First-principles data

At the GFN1-xTB (tight binding) level, rhombohedral dibismuth tritelluride (-3.6% [11̄00] uniaxial strain, lateral dimensions fixed) shows an energy difference ΔE with respect to the unstrained lattice of 14.18 meV/atom and a uniaxial stress (+ tensile, − compressive) of -4.519 GPa.

According to MACE-MPA-0 (machine-learned potential), Co5Al4Ge [P4/mmm] (+0.5% uniaxial strain along [001]) has an energy difference ΔE with respect to the unstrained lattice of 0.186 meV/atom and a uniaxial stress (+ tensile, − compressive) of 1.004 GPa.

According to Tersoff (force field), GeSi₅ [Imm2, #44] (-0.75% axial strain in the [010] direction) has an energy difference ΔE with respect to the unstrained lattice of 0.509 meV/atom and a uniaxial stress (+ tensile, − compressive) of -1.056 GPa.

At the PBEsol level, potassium gold carbide (KAuC₂) [P4₂/mmc, #131] (+1.2% biaxial strain parallel to (001)) shows an energy difference ΔE with respect to the unstrained lattice of 4.943 meV/atom and a ⟨σ∥⟩ (tension positive) of 2.638 GPa.

According to PBEsol, zinc hafnium oxide (Zn₂HfO₄) [C2/m, #12] (+1% (010) biaxial strain, out-of-plane dimension fixed) has an energy difference ΔE with respect to the unstrained lattice of 2.431 meV/atom and a ⟨σ∥⟩ (tension positive) of 3.052 GPa.

At the MS-PBEl level, delafossite copper aluminum dioxide [R3̄m, #166] (+1% axial strain in the [0001] direction) shows an energy difference ΔE with respect to the unstrained lattice of 1.376 meV/atom and a uniaxial stress (+ tensile, − compressive) of 5.170 GPa.

At the LDA level, As₂AuIn₃Te₂ [P4̄m2, #115] (under +6.75% shear between [110] and [001]) shows an energy difference ΔE with respect to the unstrained lattice of 11.31 meV/atom and a shear stress τ of 1.749 GPa.

According to PBEsol+D3, magnesium copper aluminum selenide (Mg₂CuAlSe₄) [I4̄2m, #121] (+3% biaxial strain parallel to (100)) has an energy difference ΔE with respect to the unstrained lattice of 5.995 meV/atom and a ⟨σ∥⟩ (tension positive) of 1.298 GPa.

At the PBEsol level, magnesium indium gallium oxide (Mg₂In₃GaO₈) [R3̄m, #166] (-2.4% biaxial strain parallel to (112̄0)) shows an energy difference ΔE with respect to the unstrained lattice of 11.25 meV/atom and a ⟨σ∥⟩ (tension positive) of -6.156 GPa.

At the PBEsol level, Sn6Si3Ge [R3m] (-0.5% uniaxial strain along [11-20]) shows an energy difference ΔE with respect to the unstrained lattice of 0.193 meV/atom and a uniaxial stress (+ tensile, − compressive) of -0.427 GPa.

At the PET-OMat-S+D3(BJ) (machine-learned potential) level, ScO₂ (scandium dioxide) [C2/m, #12] (+1.5% axial strain in the [100] direction) shows an energy difference ΔE with respect to the unstrained lattice of 1.695 meV/atom and a uniaxial stress (+ tensile, − compressive) of 3.457 GPa.

At the PBEsol level, rock-salt strontium monoxide (-0.8% biaxial strain parallel to (001)) shows an energy difference ΔE with respect to the unstrained lattice of 1.611 meV/atom and a ⟨σ∥⟩ (tension positive) of -1.763 GPa.

According to PBEsol, yttrium silver tin sulfide (YAgSn₂S₄) [P2/m, #10] (-2% axial strain in the [001] direction) has an energy difference ΔE with respect to the unstrained lattice of 1.892 meV/atom and a uniaxial stress (+ tensile, − compressive) of -1.337 GPa.

At the AM05 level, ZnSnSb2 [I-42d] (+3.6% biaxial strain in the (001) plane, other dimensions held) shows an energy difference ΔE with respect to the unstrained lattice of 22.86 meV/atom and a ⟨σ∥⟩ (tension positive) of 3.059 GPa.

According to r2SCAN, Si7C [Pmm2] (+2.4% uniaxial strain along [010]) has an energy difference ΔE with respect to the unstrained lattice of 6.046 meV/atom and a uniaxial stress (+ tensile, − compressive) of 4.510 GPa.

According to r2SCAN+rVV10, AsIn₄N₂P [I4̄, #82] (+3% biaxial strain parallel to (001)) has an energy difference ΔE with respect to the unstrained lattice of 10.44 meV/atom and a ⟨σ∥⟩ (tension positive) of 2.662 GPa.

According to LDA, cadmium mercury telluride (CdHg₃Te₄) [I4̄2m, #121] (under +6.75% shear between [001] and [110]) has an energy difference ΔE with respect to the unstrained lattice of 10.39 meV/atom and a shear stress τ of 1.479 GPa.

According to TM, Cs₃PS₃ [R3m, #160] (+1.5% [11̄00] uniaxial strain, lateral dimensions fixed) has an energy difference ΔE with respect to the unstrained lattice of 0.537 meV/atom and a uniaxial stress (+ tensile, − compressive) of 0.394 GPa.

At the LAK level, GeSiSn₂ [C2, #5] (-1.2% axial strain in the [100] direction) shows an energy difference ΔE with respect to the unstrained lattice of 1.318 meV/atom and a uniaxial stress (+ tensile, − compressive) of -1.213 GPa.

According to r2SCAN+SOC, hexagonal lanthanum sesquioxide (-1.5% axial strain in the [11̄00] direction) has an energy difference ΔE with respect to the unstrained lattice of 1.072 meV/atom and a uniaxial stress (+ tensile, − compressive) of -1.403 GPa.

According to LDA, yttrium gallium aluminum nitride (YGaAl₃N₅) [Imm2, #44] (+1.5% biaxial strain parallel to (100)) has an energy difference ΔE with respect to the unstrained lattice of 6.126 meV/atom and a ⟨σ∥⟩ (tension positive) of 5.661 GPa.

At the PET-OMAD-S+D3(BJ) (machine-learned potential) level, SO3 [P21/c] (+2% biaxial strain in the (010) plane) shows an energy difference ΔE with respect to the unstrained lattice of 0.639 meV/atom and a ⟨σ∥⟩ (tension positive) of 0.338 GPa.

At the PET-OMAD-S (machine-learned potential) level, CGe₂Sn [R3m, #160] (+1% biaxial strain parallel to (0001)) shows an energy difference ΔE with respect to the unstrained lattice of 2.381 meV/atom and a ⟨σ∥⟩ (tension positive) of 1.977 GPa.

At the PET-OMat-S (machine-learned potential) level, CaSn2 [P-3m1] (+3% uniaxial strain along [11-20]) shows an energy difference ΔE with respect to the unstrained lattice of 2.864 meV/atom and a uniaxial stress (+ tensile, − compressive) of 0.878 GPa.

At the LDA level, Mg₅S₄Te [I4̄m2, #119] (+2% (001) biaxial strain, out-of-plane dimension fixed) shows an energy difference ΔE with respect to the unstrained lattice of 7.034 meV/atom and a ⟨σ∥⟩ (tension positive) of 2.164 GPa.

At the WC level, lead aluminum tantalum oxide (Pb₂AlTaO₆) [Fm3̄m, #225] (-1% biaxial strain parallel to (001)) shows an energy difference ΔE with respect to the unstrained lattice of 2.406 meV/atom and a ⟨σ∥⟩ (tension positive) of -3.230 GPa.

According to MEAM (force field), the V-Ni compound V₄Ni [C2/m, #12] (+1.5% biaxial strain parallel to (001)) has an energy difference ΔE with respect to the unstrained lattice of 5.470 meV/atom and a ⟨σ∥⟩ (tension positive) of 4.445 GPa.

According to PBEsol, Al₂CNOSc [R3̄m, #166] (-1.5% axial strain in the [112̄0] direction) has an energy difference ΔE with respect to the unstrained lattice of 2.586 meV/atom and a uniaxial stress (+ tensile, − compressive) of -4.992 GPa.

At the MACE-MPA-0 (machine-learned potential) level, sodium lithium molybdenum fluoride (NaLi₂MoF₆) [R3̄, #148] (-1.5% axial strain in the [0001] direction) shows an energy difference ΔE with respect to the unstrained lattice of 0.753 meV/atom and a uniaxial stress (+ tensile, − compressive) of -1.198 GPa.

According to rigid-ion Morse (force field), BaO₁₀Si₂Sr₅ [Fmm2, #42] (-2.4% biaxial strain parallel to (001)) has an energy difference ΔE with respect to the unstrained lattice of 7.610 meV/atom and a ⟨σ∥⟩ (tension positive) of -3.283 GPa.

At the PBEsol+D3(BJ) level, ZnTe (zinc telluride) (+2.4% axial strain in the [001] direction) shows an energy difference ΔE with respect to the unstrained lattice of 1.905 meV/atom and a uniaxial stress (+ tensile, − compressive) of 1.029 GPa.

At the r2SCAN level, MgZn3S2Se2 [R3m] (+0.5% uniaxial strain along [0001]) shows an energy difference ΔE with respect to the unstrained lattice of 0.181 meV/atom and a uniaxial stress (+ tensile, − compressive) of 0.528 GPa.